C₁₆H₁₃CuIN₂P in P1̄, triclinic
functional: r2SCAN+rVV10
cell volume per atom: 11.1 Å^3/atom

ZrTa₂C₂ in Immm, orthorhombic
functional: r2SCAN
⟨V_Bader⟩(Zr): 13.7 Å³
⟨V_Bader⟩(Ta): 15.6 Å³
⟨V_Bader⟩(C): 12.5 Å³

C38H20N4O2 in P-1
functional: r2SCAN+rVV10
b-axis hole effective mass: 1.6 m_0
hole effective mass at 2° from the a axis: 12 m_0

CsTlThCl6 in P-31c
functional: r2SCAN+rVV10
minimum thorium–chlorine bond distance d_min: 2.69 angstrom
minimum thallium–chlorine bond distance d_min: 3.20 angstrom
minimum cesium–chlorine bond distance d_min: 3.51 angstrom

Ca6AgZn2 in Immm
functional: r2SCAN
cell volume per atom: 31.1 Å^3/atom

FeCo₆ in R3̄m, rhombohedral
functional: r2SCAN
Fe 3d projected DOS at the Fermi level (states/eV per Fe atom): 0.46
Co 3d projected DOS at the Fermi level (states/eV per Co atom): 0.86

SrAlGe in P6̄m2, hexagonal
functional: r2SCAN
plasma frequency: 4.07 eV
root mean square (RMS) electron velocity on the Fermi surface: 6.39 ×10⁵ m/s
λ × ρ0: 19.6 ×10⁻¹⁶ Ω m²
minimum unscreened plasma frequency: 3.40 eV
plasma frequency along the direction where it is highest: 4.36 eV
ρλ product along the best axis: 17.3 ×10⁻¹⁶ Ω m²

C10H16ClN3O3 in P-1
functional: r2SCAN+rVV10
average Bader charge of C: 0.20 e
average Bader charge of H: 0.20 e
average Bader charge of O: -0.78 e
average Bader charge of N: -0.69 e
average Bader charge of Cl: -0.76 e

Ag₂CdGeO₄ in I4̄, tetragonal
functional: r2SCAN
ε2 at 0.5 eV excluding the intraband (Drude) term: 0.01
ε2 at 0.75 eV excluding the intraband (Drude) term: 0.17
ε2 at 1 eV excluding the intraband (Drude) term: 0.22
ε2 at 1.25 eV excluding the intraband (Drude) term: 0.26
ε2 at 1.5 eV excluding the intraband (Drude) term: 0.67
ε2 at 2 eV excluding the intraband (Drude) term: 1.0

Nb₃TeI₃Cl₄ in P3m1, trigonal
functional: r2SCAN+rVV10
hole eff. mass (ab plane): 12 m_0
mh* along c: 10 m_0

Sr₃Ga₃Al in C2/m, monoclinic
functional: r2SCAN
4s orbital population per Ga atom (occupied states): 1.3
centroid of the occupied Ga 4s PDOS (EF = 0): -5.99 eV
4p orbital population per Ga atom (occupied states): 2.8
centroid of the occupied Ga 4p PDOS (EF = 0): -1.67 eV
3p orbital population per Al atom (occupied states): 2.4
centroid of the occupied Al 3p PDOS (EF = 0): -2.51 eV

BaScBi in I4/mmm
functional: r2SCAN+rVV10
ħω_p (intraband, unscreened): 1.66 eV
lowest of the three principal unscreened plasma energies: 0.70 eV
lowest-energy plasmon: 10.66 eV
αs (opaque sample): 64 %
daylight transmittance of a 10 nm film: 37 %
energy width ΔE of the hyperbolic window: 0.00 eV

Rb2Hg2SnI4 in I4/mmm, 119Sn Mössbauer spectrum
functional: r2SCAN+rVV10
isomer shift (IS) at the Sn site relative to CaSnO₃ or SnO₂: 3.51 mm/s
quadrupolar splitting for Sn: 1.03 mm/s
principal component of the electric field gradient at the tin site: -12.4 ×10²¹ V/m²
tin electric field gradient (EFG) asymmetry parameter: 0.00

Cs₂CuPuI₆ in C2/m, monoclinic
functional: r2SCAN+U
5p orbital population per Cs atom (occupied states): 6.0
barycentre of the filled part of the Cs 5p band referenced to the valence band edge Ev: -8.26 eV
3d orbital population per Cu atom (occupied states): 9.9
barycentre of the filled part of the Cu 3d band referenced to the valence band edge Ev: -0.86 eV
6d orbital population per Pu atom (occupied states): 2.1
5f orbital population per Pu atom (occupied states): 5.3

SrZn₂As₂ in I4/mmm, tetragonal
functional: r2SCAN
band gap pressure coefficient: -37.2 meV/GPa
calculated slope of Eg versus the natural logarithm of volume: 2.11 eV
calculated direct-gap volume deformation potential aV: 0.16 eV
incompressibility K: 56.5 GPa

Sr3ZnAs3 in Cmce
functional: r2SCAN+rVV10
formation energy: -1.13 eV per atom

La₃In₅ in Cmcm, orthorhombic
functional: r2SCAN
ratio of absorption cross-section to particle volume for a small sphere suspended in water at wavelengths of 400 to 700 nm: 19 μm²/μm³
ratio of absorption cross-section to particle volume for a small sphere suspended in water at wavelengths of 700 to 1350 nm: 5.5 μm²/μm³

Ba₅LaSi₆ in Pnma, orthorhombic
functional: r2SCAN
elastic constant C44: 21.6 GPa
elastic constant C55: 24.5 GPa
elastic constant C66: 24.8 GPa

C₇H₁₂ClNO₆ in P1̄, triclinic
functional: r2SCAN+rVV10
formation energy: -0.68 eV per atom

Y3Fe2Si3 in Cmcm
functional: r2SCAN
4d orbital population per Y atom (occupied states): 2.2
centroid of the occupied Y 4d PDOS (EF = 0): -2.24 eV
3d orbital population per Fe atom (occupied states): 6.8
centroid of the occupied Fe 3d PDOS (EF = 0): -2.40 eV
3p orbital population per Si atom (occupied states): 3.2
centroid of the occupied Si 3p PDOS (EF = 0): -2.73 eV

La2CoGe in P21/m
functional: r2SCAN
4s orbital population per Ge atom (occupied states): 1.3
centroid of the occupied Ge 4s PDOS (EF = 0): -8.30 eV
4p orbital population per Ge atom (occupied states): 3.0
centroid of the occupied Ge 4p PDOS (EF = 0): -2.18 eV

Hf₄Ir₂In₅ in P2/m, monoclinic
functional: r2SCAN
ratio of absorption cross-section to particle volume for a small sphere suspended in water at wavelengths of 400 to 700 nm: 14 μm²/μm³
ratio of absorption cross-section to particle volume for a small sphere suspended in water at wavelengths of 700 to 1350 nm: 4.4 μm²/μm³

C₂H₁₆N₂Na₄O₁₆P₄Zn in P1̄, triclinic
functional: r2SCAN+rVV10 shifted to the HSE06 gap
n∞: 1.59
ε∞: 2.53
n at 589 nm: 1.60
birefringence in the long-wavelength limit: 0.018
birefringence at a wavelength of 589 nm: 0.019
reciprocal dispersive power: 72

BaAg₂Te₂ in Pnma, orthorhombic
functional: r2SCAN+rVV10
b-axis hole effective mass: 0.22 m_0
hole effective mass along the a axis: 1.2 m_0
mh* along c: 1.9 m_0

CrPt₉Sb₂ in P4/mmm, tetragonal
functional: r2SCAN
cell volume per atom: 16.1 Å^3/atom

LaPtI in P-3m1
functional: HSE06
calculated VBM–CBM gap: 1.36 eV

Fr₃Pt₂O₄ in Cmcm, orthorhombic
functional: r2SCAN
ΔE_hull: 0.0 meV per atom
ρ: 8.93 g/cm^3
formation energy with SOC: -1.132 eV per atom

Li2BaSiO4 in P63cm
functional: r2SCAN
effective mass of electrons: 0.51 m_0

Sr₂MnMoN₄ in Pmmn, orthorhombic
functional: r2SCAN
band gap pressure coefficient: -33.3 meV/GPa
calculated slope of Eg versus the natural logarithm of volume: 3.26 eV
calculated direct-gap volume deformation potential aV: 4.10 eV
volume dependence of the magnetic moment, ∂ln m/∂ln V: 0.23
incompressibility K: 97.9 GPa

Cu₅GaSi in Cmcm, orthorhombic
functional: r2SCAN
calculated VBM–CBM gap: 0.00 eV

Na2Ti2Bi2O in I4/mmm
functional: r2SCAN
3d orbital population per Ti atom (occupied states): 2.7
centroid of the occupied Ti 3d PDOS (EF = 0): -2.14 eV
6s orbital population per Bi atom (occupied states): 1.7
centroid of the occupied Bi 6s PDOS (EF = 0): -11.05 eV
6p orbital population per Bi atom (occupied states): 4.1
centroid of the occupied Bi 6p PDOS (EF = 0): -2.41 eV

CsCl-type LuCd
functional: r2SCAN
formation energy: -0.32 eV per atom